Simulation summary

Q: What does r2SCAN give for A15 PbNb3?
A: The maximum local magnetic moment is 0.06 μB, the μ_0M_s is 0.05 T and the spin polarization ratio at the Fermi energy (absolute value) is 16 %.

Q: What does PBE give for orthorhombic perovskite TiPrO3 (remark: 4f moments left out)?
A: The maximum local magnetic moment is 0.47 μB, the μ_0M_s is 0.00 T, the spin polarization ratio at the Fermi energy (absolute value) is 0.0 % and the lowest energy among non-FM spin configurations, referenced to FM is -8 meV per magnetic atom.
Experimentally, TiPrO3 (phase not stated) has an ordered moment of 1.35 μB (for Pr, 7 K, neutron diffraction) and a saturation moment per atom of 0.1 μB (4.2 K, net moment of non-collinear magnetic structure, magnetization).

Task: estimate the r2SCAN result for Ti(HF2)F2 (space group C2/m).
Answer: maximum local magnetic moment 0.72 μB, μ_0M_s 0.15 T and lowest energy among non-FM spin configurations, referenced to FM 0.0 meV per magnetic atom

Task: estimate the r2SCAN result for monoclinic FeY2Si2 (space group C2/m).
Answer: maximum local magnetic moment 2.38 μB, μ_0M_s 0.00 T, spin polarization ratio at the Fermi energy (absolute value) 0.0 % and lowest energy among non-FM spin configurations, referenced to FM -63 meV per magnetic atom